ScNiSi (P-62m) was studied in PBEsol, where its electrical resistivity at 300 K equals 25.7 μΩ·cm. Within DD-RSH-CAM, half-Heusler VCoSn is found to have a computed Eg^dir of 1.208 eV. Nb3Pd2 (I4/mmm) (-1.5% (001) biaxial strain) was studied in PET-OMat-S (machine-learned potential), where its lowest q = 0 optical phonon frequency ν_opt (minus sign if imaginary) equals 79.81 cm-1. CaMnBrCl5 (P1) was studied in r2SCAN+rVV10, where its net magnetization equals 0.38 μB per atom. Within SG4, KRbAl2S4 (Pm) is found to have a relative permittivity εr (electronic contribution, averaged over directions) of 3.178 and a n∞ (orientational average) of 1.783. Within RPA@r2SCAN, AgCuSn (P-6m2) is found to have an E_f of 0.13 eV/atom. Within r2SCAN, Sn4Se3Te (R-3m) (-0.75% (0001) biaxial strain) is found to have a computed VBM–CBM gap of 0.00 eV. Ti2MoIr (Fm-3m) was studied in PBEsol (remark: without LO-TO splitting), where its highest Γ-point phonon frequency equals 280 cm-1. Within rigid-ion Morse (force field), Mg2ZrO4 (Pbam) is found to have a lowest q = 0 optical phonon frequency ν_opt (minus sign if imaginary) of 40.37 cm-1. bcc strontium was studied in LDA, where its compression modulus equals 14 GPa. Experiment gives Sr (fcc, Fm-3m) a bulk modulus of 11.6 GPa. Within LDA, lead(II) bromide (PbBr2) (P3m1) is found to have a lowest q = 0 optical phonon frequency ν_opt (minus sign if imaginary) of 22.73 cm-1. Within r2SCAN, Mg2ZnSeTe2 (I-4m2) (remark: without LO-TO splitting) is found to have a highest Γ-point phonon frequency of 300 cm-1.